Within DD-r2SCANH with spin-orbit coupling, YPO4·2H2O [#15] is found to have an excess of the least direct gap over the band gap by DD-r2SCANH of 0.05 eV.
Within DD-r2SCANH with spin-orbit coupling, Ag2RbI3 [#63] is found to have an excess of the least direct gap over the band gap by DD-r2SCANH of 0.00 eV.
Within DD-r2SCANH with spin-orbit coupling, AlGeO3 [P-31m] is found to have an excess of the least direct gap over the band gap by DD-r2SCANH of 0.00 eV.
Within DD-r2SCANH with spin-orbit coupling, Cu2B2Se3S [#5] is found to have an excess of the least direct gap over the band gap by DD-r2SCANH of 0.00 eV.
Within DD-r2SCANH with spin-orbit coupling, Al2Se2S [Imm2] is found to have an excess of the least direct gap over the band gap by DD-r2SCANH of 0.00 eV.
hexagonal perovskite Ta4Ba5O15 was studied in DD-r2SCANH with spin-orbit coupling, where its excess of the least direct gap over the band gap by DD-r2SCANH equals 0.01 eV.
MgCN2 [#122] was studied in DD-r2SCANH, where its excess of the least direct gap over the band gap by DD-r2SCANH equals 0.30 eV.
Within DD-r2SCANH with spin-orbit coupling, zinc-blende GeSi [F-43m] is found to have an excess of the least direct gap over the band gap by DD-r2SCANH of 1.53 eV.
Within DD-r2SCANH with spin-orbit coupling, WMgSrBaO6 [#129] is found to have an excess of the least direct gap over the band gap by DD-r2SCANH of 0.00 eV.
Pb2TeO5 [#15] was studied in DD-r2SCANH with spin-orbit coupling, where its excess of the least direct gap over the band gap by DD-r2SCANH equals 0.27 eV.
Ba2GaSbS5 [Pnma] was studied in DD-r2SCANH with spin-orbit coupling, where its excess of the least direct gap over the band gap by DD-r2SCANH equals 0.01 eV.
Within DD-r2SCANH with spin-orbit coupling, chalcopyrite CdSiAs2 is found to have an excess of the least direct gap over the band gap by DD-r2SCANH of 0.00 eV.
SrTeO4 [#60] was studied in DD-r2SCANH with spin-orbit coupling, where its excess of the least direct gap over the band gap by DD-r2SCANH equals 0.01 eV.
LiNH7B [#62] was studied in DD-r2SCANH, where its excess of the least direct gap over the band gap by DD-r2SCANH equals 0.09 eV.
Within DD-r2SCANH with spin-orbit coupling, BeGeAs2 [#122] is found to have an excess of the least direct gap over the band gap by DD-r2SCANH of 0.45 eV.
Within DD-r2SCANH with spin-orbit coupling, MgCu2SiSeS3 [#8] is found to have an excess of the least direct gap over the band gap by DD-r2SCANH of 0.00 eV.
Cd2SnSiP4 [I-4] was studied in DD-r2SCANH with spin-orbit coupling, where its excess of the least direct gap over the band gap by DD-r2SCANH equals 0.00 eV.
Within DD-r2SCANH, NaPF6 [Fm-3m] is found to have an excess of the least direct gap over the band gap by DD-r2SCANH of 0.00 eV.
GaAuI4 [#82] was studied in DD-r2SCANH with spin-orbit coupling, where its excess of the least direct gap over the band gap by DD-r2SCANH equals 0.00 eV.
Ba3Si2As4 [C2/c] was studied in DD-r2SCANH with spin-orbit coupling, where its excess of the least direct gap over the band gap by DD-r2SCANH equals 0.11 eV.
Within DD-r2SCANH with spin-orbit coupling, SnRb2Te5 [#140] is found to have an excess of the least direct gap over the band gap by DD-r2SCANH of 0.03 eV.
Within DD-r2SCANH with spin-orbit coupling, wurtzite MgSe is found to have an excess of the least direct gap over the band gap by DD-r2SCANH of 0.00 eV.